Simulation summary

TaNbVN3 in No. 156 / LDA / unit-cell parameter a: 2.858 Å / lattice constant c: 8.307 Å
Ba3Ac in No. 194 / r²SCAN / unit-cell parameter a: 8.730 Å / lattice constant c: 7.018 Å